Within HSE06 hybrid DFT, the C_i–Zn_Si complex in c-Si (remark: Zn_Si–C_i can rearrange into a lower defect) is found to have a complex binding energy (positive if bound) for Zn_Si (q = -1) + C_i (q = 0) ⇌ (Zn_Si–C_i) (q = -1) of 1.37 eV and a complex binding energy (positive if bound) for Zn_Si (q = -2) + C_i (q = 0) ⇌ (Zn_Si–C_i) (q = -2) of 0.90 eV.
The Ge_Zr defect in monoclinic Ge2 O6 Zr1 in C2/c was studied in r²SCAN with HSE06 band edges, where its PL FWHM (300 K, hole capture, initial charge -2) equals 0.72 eV.
The H_i defect in orthorhombic Al1 O4 Si1 Tl1 in Pnma was studied in r²SCAN with HSE06 band edges, where its charge-state transition level (1-/1+) referenced to the VBM equals 4.00 eV and its charge-state transition level (1-/1+) under the CBM equals 0.83 eV.
Zn vacancy in CdZnTe2 in P3m1 (in the growth that favours it most) was studied in r²SCAN+rVV10 with HSE06 band edges, where its E_f(q = +3, E_F = E_VBM) equals 2.39 eV, its E_f(q = +2, E_F = E_VBM) equals 1.95 eV, its E_f(q = +1, E_F = E_VBM) equals 2.60 eV, its E_f(q = 0, E_F = E_VBM) equals 1.76 eV, its E_f(q = -1, E_F = E_VBM) equals 1.93 eV and its E_f(q = -2, E_F = E_VBM) equals 2.23 eV.
Within r²SCAN+rVV10, the neutral v_Bi defect in tetragonal Bi3 O2 Sr6 in I4/mmm (4e site (0, 0, 0.18), under Bi-rich conditions) is found to have an unrelaxed formation energy E_f of 1.84 eV.
The (010) surface of LaIrIn4 in Cmcm (ending in 2 In over In) was studied in r2SCAN meta-GGA, where its WF equals 3.93 eV.
Within r2SCAN meta-GGA, Li2O in Pnma is found to have a nearest-neighbour Li–O distance of 1.94 Å.
Within r2SCAN meta-GGA, the (001) surface of Ca2AuZn in Amm2 (ending in Ca over Au and, on the other side, ending in Ca over Zn) is found to have a mean surface excess energy per unit area of 0.55 J m⁻² and a mean tensile surface stress averaged over in-plane directions of 0.6 N/m.
Within r2SCAN meta-GGA, the (1 0 0) facet of monoclinic As1 Mg2 P3 Si2 in C2 (top layer a half layer of P, then MgSi) is found to have a specific surface energy of 1.20 J m⁻².
The F_Te defect in cubic Be3 Te4 Zn1 in P-43m (under the most favorable growth conditions for the defect) was studied in r²SCAN with HSE06 band edges, where its formation energy with the Fermi level at midgap equals 2.89 eV.
Within HSE06 hybrid DFT, the S_i defect in trigonal Hg1 Mg1 S2 in P3m1 is found to have a charge-state transition level (0/2+) referenced to the VBM of 0.51 eV and a charge-state transition level (0/2+) under the CBM of 1.21 eV.
Within HSE06 hybrid DFT, the Y_Zr–La_Zr complex in tetragonal O4 Si1 Zr1 in I4_1/amd (remark: a lower state of La_Zr–Y_Zr(+1) may be missing; shallow levels aren't counted) is found to have an upper limit of the stable charge-state range of 1 e.
The (0 0 1) facet of tetragonal Co1 N2 Sr2 in I4/mmm (top layer Sr, then N) was studied in r2SCAN meta-GGA, where its specific surface energy equals 0.70 J m⁻².
Within r2SCAN meta-GGA, the (10-11) facet of hexagonal Ge3 Sb3 Y10 in P-62m (top layer a half layer of YGe, then Y) is found to have a specific surface energy of 1.17 J m⁻².
Within HSE06 hybrid DFT, C on O's site next to interstitial K in alpha-quartz SiO2 in P3221 (remark: C_O–K_i(+3) may not be converged; C_O–K_i(+2) may not be converged; the host may rearrange around C_O–K_i(+3)) is found to have a charge-state transition level (2+/3+) referenced to the VBM of 0.92 eV and a charge-state transition level (2+/3+) under the CBM of 6.86 eV.
The v_Ca defect in tetragonal Ca2 Ge1 N4 Si1 in I-4 (crystallographic site 2c, frac. coords. [0, 0.5, 0.25]) was studied in r²SCAN with HSE06 band edges, where its emission linewidth at 300 K for electron capture by the -1 charge state equals 0.57 eV.
Within r²SCAN+rVV10, Sb2Te3 in P-3m1 is found to have a single-layer ionisation potential of 5.10 eV, an electron affinity of an isolated layer of 4.20 eV, a vertical distance between the top and bottom atoms of a layer of 7.37 Å, a strain ε of the layer when freed from the bulk of 0.0 %, an interlayer spacing in the crystal of 10.58 Å and a closest interlayer contact distance of 4.04 Å.
The H_i defect in triclinic Rb2 S1 Sb2 Se3 in P1 was studied in HSE06 hybrid DFT, where its charge-state transition level (1-/1+) referenced to the VBM equals 1.35 eV and its charge-state transition level (1-/1+) under the CBM equals 0.79 eV.
Within HSE06 hybrid DFT, the Pt_Ga defect in β-Ga2O3 (4i position, fractional coordinates 0.34, 0, 0.19) (remark: further charges may be stable) is found to have a PL FWHM (300 K, hole capture, initial charge 0) of 0.78 eV.
Within r²SCAN+rVV10 with HSE06 band edges, the S_Cl defect in monoclinic C10 Cl8 in P2_1/c (4e site (0.47, 0.5, 0.16)) is found to have a N_unpaired (q = 0) of 1 and a N_unpaired (q = -1) of 0.00.
The N_Se defect in tetragonal Al1 Cu2 Ga1 Se4 in I-42m was studied in DD-RSH-CAM (remark: further charges may be stable), where its charge-state transition level (1-/0) referenced to the VBM equals 0.93 eV and its charge-state transition level (1-/0) under the CBM equals 0.97 eV.
Within r2SCAN meta-GGA, CaRhO3 in Cmcm is found to have a net spin moment of 0.20 μB/atom.
The neutral v_Zr defect in rhombohedral B2 Co3 Zr1 in R-3m (3a site (0, 0, 0), Zr-rich conditions) was studied in r2SCAN meta-GGA, where its unrelaxed formation energy E_f equals 4.72 eV and its Δμ_tot equals 0.0 Bohr magnetons.
Within r²SCAN+rVV10, the (2 -1 0) facet of triclinic As1 In3 Te4 Zn1 in P1 (top layer Te, then ZnIn3AsTe3, from the bulk band edges) is found to have an ionization energy of 5.48 eV.